DFT results

Formula & Symmetry & System & Method & Remark & Result \\
\hline
decomposition of HCHO* to HCO* + H* over Mo(110) in the presence of coadsorbed cyclopentadienyl (Cp) at 2.3 nm⁻² & - & in-plane cell area 1.75 nm² & RPBE//rev-vdW-DF2 & any barrier to entering the layer is left out & Ea,app (from the gas-phase reactant) -0.91 eV \\
bare Pd(111) & - & C atom (in C2H6N; bonded to 3 H and N; one of 2 alike) of the adsorbed product of the step Ti(NMe2)4 → Ti(NMe2)3* + NMe2*, coverage 0.95 per nm² & r²SCAN on r²SCAN+rVV10 geometries & the product may have lower forms & ground-state q_Bader(C) 0.29 e; Bader charge of C with the core hole (hole charge included) -0.75 e; increase in the adsorbate's Bader electron population with the core hole (an overestimate of the charge transfer) 0.67; initial-state C 1s CLS range over like atoms (max − min) 0.06 eV \\
subsurface P_i beneath Al/Ni-terminated NiAl(110) & - & P coverage of 1.4 atoms/nm², most favorable site 2.15 to 4.3 Å beneath the surface & rev-vdW-DF2 & a host atom moved far off its site; metastable, as a structure with a displaced host atom lies lower & P z-coordinate relative to the top atoms of the clean slab (positive towards vacuum) -2.86 Å; nearest P–Ni separation 2.14 Å; nearest P–Al separation 2.22 Å; QTAIM charge of P -1.25 e \\
HF2⁻-mediated Hf–O bond cleavage in the HfF3-OSi(OH)3 cluster model of hafnium silicate in aqueous solution & - & pathway with the entering group first bound to the metal, at 1 M etchant with 3 more explicit waters & ωB97M-V/C-PCM//B3LYP-D4 & this method missed its lab check; includes the metal's uptake of water; the metal may hold too few waters; forms with a further bridge, which can be much lower, were left out & fourth transition-state free energy with respect to infinitely separated reactants (hafnium–oxygen bond cleavage, 25 °C) -154.3 kJ/mol \\
barium titanium oxide (BaTiO3) & P4mm, #99 & tetragonal perovskite, (010)[101] shear, other stresses relaxed & r²SCAN & in r2SCAN the structure is unstable, or nearly so, even before it's strained; the structure may change to another form before the highest stress & ΔV/V0 at shear strain γ = 15.8% 6.6 %; ΔV/V0 at shear strain γ = 17.5% 8.1 %; ΔV/V0 at shear strain γ = 19.2% 10.0 %; ΔV/V0 at shear strain γ = 21% 11.6 %; ΔV/V0 at shear strain γ = 24.5% 14.2 %; ΔV/V0 at shear strain γ = 28% 16.1 % \\
amorphous ternary oxide containing indium and zinc in a mole ratio of 1 to 2 & - & O atom (neighbours Zn at 1.98 Å (which has 4 O), In at 2.06 Å (5 O), In at 2.10 Å (5 O); 2.53 Å from the defect) at an O vacancy (charge 0; the missing O was bonded to 2 In and 2 Zn; nearest metals In at 2.0 Å, Zn at 2.0 Å, Zn at 2.1 Å, In at 2.4 Å and Zn at 3.4 Å) & r²SCAN with half a core hole & such values missed their lab check; a learned potential made the glass; it may ionize in a larger cell & O K-edge absorption onset shift relative to the same atom without the defect -0.13 eV; O K-edge absorption centroid shift relative to the same atom without the defect -0.27 eV \\
otherwise H-covered 2×1 surface of diamond(001) & - & reaction C2H4(g) → C2H4* (addition to dangling bonds; one C atom bonds to each site) at the two atoms of one dimer (bare C and bare C), A = 1.01 nm² per surface cell & transition-state theory on HSE06-D3(BJ)//r²SCAN+rVV10 & r2SCAN+rVV10 missed its lab check on barriers & log₁₀ of the rate of crossing the barrier from the gas, per free site, in s⁻¹, at p = 1 Torr and T = 700 °C -5.8; log₁₀ of the rate of crossing the barrier from the gas, per free site, in s⁻¹, at p = 1 Torr and T = 900 °C -4.4; log₁₀ of the rate of crossing the barrier from the gas, per free site, in s⁻¹, at p = 1 Torr and T = 1100 °C -3.4 \\
beta-gallia & - & defect pair of H at an interstitial site and a Ca substitutional on Ga, Ga site with O coordination number 6 and average bond distance 2.00 Å, supercell moment 1 μB for charge +1, 0 μB for charge 0 & HISS & such values missed their lab check & spectral width of the emission at T = 0 K (e⁻ capture, initial q = +1) 0.59 eV \\
•N≡Ga3 dangling bond with an added F, near the interface of SiO2 on polar-face GaN & - & in the GaN, 1.1 Å away from interface 2 with SiO2, nitrogen face (000-1) & r²SCAN & one site in one model; the site was built around H, so may be tight; a lower structure may be missing; the passivant doesn't stay bonded at the defect; the defect moves or rebonds away from this site; not checked against measurements & energy to release F into an interstitial site 4.9 Å into GaN, Fermi level at the GaN conduction-band minimum 0.74 eV \\
single interstitial Co atom in a-Ga2O3 & - & charge q = +2, EF − E_VBM = Eg/2, mean of the per-cell minimum-energy sites & HSE06 on r²SCAN geometries & not checked against measurements; a learned potential made the glass; this method may prefer other sites & solution energy relative to a free Co atom -5.89 eV \\
metallic rhodium (Rh) & Fm-3m, #225 & solute In on the (111) surface, substitutional In in the topmost Rh layer at the base of a close-packed step (type B, triangular microfacet), In–In spacing 8.0 Å along the step, unreconstructed vicinal (332) with 12.3 Å terraces & PBEsol & - & vertical distance above the unrelaxed step edge -1.96 Å; in-plane offset Δx from the unrelaxed step edge in the step-down direction 0.90 Å; d_min(In-Rh) 2.66 Å \\
low-density amorphous InGaZnO4 (5.24 g/cm³) & - & O atom (neighbours Ga at 1.83 Å (which has 4 O), Ga at 1.85 Å (4 O), Zn at 1.94 Å (4 O)), pristine structure from quench run 6, 1 eV line broadening, absolute energy scale set by the measured peak of ZnO & r²SCAN with a full core hole & not checked against measurements; a learned potential made the glass & O K-edge XAS cross section at the maximum of the sole peak 1.23 Mb \\